{"compound": "AlSb", "space_group": "F-43m", "system": "Pt(Al)", "method": "r2SCAN+rVV10", "Q_Bader(Pt), q = +1 [e]": -0.70, "Q_Bader(Pt), q = 0 [e]": -0.75, "Q_Bader(Pt), q = -2 [e]": -0.84}